DFT results

[r²SCAN] CoPtNiSi3 (space group Pmm2), -2.4% uniaxial strain along [100]: longest Si bond length in the first coordination shell = 3.136 Å, average strain perpendicular to the loading direction = 1.186 %
[r²SCAN] monoclinic Si2CGe (space group No. 8), +1.5% equibiaxial strain in (001): longest Si bond length in the first coordination shell = 2.331 Å, strain perpendicular to the (001) plane = -0.766 %